Q: What does DFT-r2SCAN give for TiCr2In (space group P42/mmc)?
A: The density is 6.48 g/cm3, the signed distance to the hull of all other phases (positive above) is 185 meV per atom, the cohesive energy is 3.46 eV per atom and the density of states at the Fermi level is 0.64 per eV per atom.

Q: What does r²SCAN+rVV10 give for Cu4OI2 (space group P-42m, tetragonal)?
A: The density is 5.10 g/cm3, the signed distance to the hull of all other phases (positive above) is 126 meV per atom and the cohesive energy is 3.40 eV per atom.

Task: estimate the DFT-r2SCAN result for Na4Sr4Ti3GeRu4O24 (space group P-43m).
Answer: density 5.23 g/cm3, signed distance to the hull of all other phases (positive above) 38 meV per atom and cohesive energy 5.35 eV per atom

Q: What does r²SCAN+rVV10 give for C3HBN (space group P-3m1, trigonal)?
A: The density is 2.31 g/cm3, the signed distance to the hull of all other phases (positive above) is 30 meV per atom, the cohesive energy is 6.59 eV per atom and the density of states at the Fermi level is 0.02 per eV per atom.

Task: estimate the DFT-r2SCAN result for SiO2 (silicon dioxide) (space group C2, monoclinic).
Answer: density 2.44 g/cm3 and cohesive energy 6.44 eV per atom
Experimentally, SiO2 (phase not stated) has a density of 2.66 g/cm³ (298 K) and a cohesive energy of 1857 kJ/mol (atomisation enthalpy).

Task: estimate the DFT-PBEsol result for Ti2BS (space group P63/mmc).
Answer: density 4.47 g/cm3, signed distance to the hull of all other phases (positive above) 123 meV per atom and density of states at the Fermi level 0.59 per eV per atom

Q: What does r²SCAN+rVV10 give for SnOS (space group P-1, triclinic)?
A: The density is 5.27 g/cm3, the signed distance to the hull of all other phases (positive above) is 72 meV per atom and the cohesive energy is 4.30 eV per atom.
Experimentally, SnOS (phase not stated) has a density of 5.31 g/cm³ (experimental, not X-ray).

Q: What does r²SCAN+U give for corundum-type cobalt sesquioxide?
A: The density is 6.49 g/cm3 and the signed distance to the hull of all other phases (positive above) is 44 meV per atom.
Experiment gives Co2O3 (phase not stated) a density of 5.1 g/cm³.

Q: What does r²SCAN+rVV10 give for NiGaTe2 (space group P3m1, trigonal)?
A: The density is 6.56 g/cm3, the signed distance to the hull of all other phases (positive above) is 27 meV per atom, the cohesive energy is 3.54 eV per atom and the density of states at the Fermi level is 0.27 per eV per atom.

Q: What does DFT-r2SCAN give for MoFe3Au3ZnSn (space group P3m1, trigonal)?
A: The density is 12.31 g/cm3, the signed distance to the hull of all other phases (positive above) is 222 meV per atom, the cohesive energy is 3.71 eV per atom and the density of states at the Fermi level is 0.36 per eV per atom.

Task: estimate the DFT-r2SCAN result for Ba3Ru2P4 (space group C2/c).
Answer: density 5.24 g/cm3, signed distance to the hull of all other phases (positive above) 154 meV per atom, cohesive energy 4.58 eV per atom and density of states at the Fermi level 0.25 per eV per atom

Q: What does DFT-r2SCAN give for Pt2Cr3O7 (space group P3, trigonal)?
A: The density is 8.64 g/cm3, the signed distance to the hull of all other phases (positive above) is 65 meV per atom, the cohesive energy is 5.15 eV per atom and the density of states at the Fermi level is 0.03 per eV per atom.

Q: What does r²SCAN+rVV10 give for SrSn2As2 (space group R-3m, rhombohedral)?
A: The density is 5.73 g/cm3, the signed distance to the hull of all other phases (positive above) is -30 meV per atom, the cohesive energy is 3.65 eV per atom and the density of states at the Fermi level is 0.02 per eV per atom.

Task: estimate the DFT-r2SCAN result for HfGe2N4 (space group P2/m, monoclinic).
Answer: density 7.42 g/cm3, signed distance to the hull of all other phases (positive above) 49 meV per atom and cohesive energy 5.44 eV per atom

Task: estimate the DFT-r2SCAN result for Mo3Mn2C (space group P4132, cubic).
Answer: density 8.50 g/cm3, signed distance to the hull of all other phases (positive above) 40 meV per atom, cohesive energy 5.19 eV per atom and density of states at the Fermi level 0.61 per eV per atom

Q: What does r²SCAN+U+rVV10 give for LaVF7 (space group P21/c, monoclinic)?
A: The density is 4.44 g/cm3 and the signed distance to the hull of all other phases (positive above) is 6 meV per atom.